Simulation summary

hexagonal InFeO3 in No. 194, at 3 GPa by PBEsol (remark: not the ground state; doubtful; without LO-TO splitting) => highest phonon wavenumber at q = 0 (without LO–TO splitting) 688 1/cm
MgCoGe in No. 129, -0.75% biaxial strain in the (001) plane by HSE06 => average volume per atom 15.0 Å3/atom
LiC2N3 in No. 63 by MACE-MPA-0+D3(BJ) (machine-learned potential) => formation energy per atom -0.18 eV per atom
ScInN2 in No. 166, at 6 GPa by DD-RSH-CAM => calculated direct band gap 3.828 eV
NbMoAs2 in No. 44 by r²SCAN+SOC => DOS within ~0.2 eV of EF 0.386 states/eV per atom, avg. Fermi velocity vF 4.548 10⁵ m/s
tetragonal PbTiO3, +1% biaxial strain in the (110) plane by LDA (remark: doubtful: it relaxed to a cell whose proportions differ from the given one's by over 8%) => elastic strain energy 1.590 meV/atom, mean in-plane stress σ∥ (positive = tensile) 2.203 GPa
cubic Cs2NaAlF6 in Fm-3m, +2% biaxial strain in the (001) plane by PET-OMat-S (machine-learned potential) => elastic strain energy 1.256 meV/atom, mean in-plane stress σ∥ (positive = tensile) 0.618 GPa
Ba2Bi2O2S3 in No. 12, -1.5% biaxial strain in the (100) plane by r²SCAN+D3(BJ) => calculated band gap 2.01 eV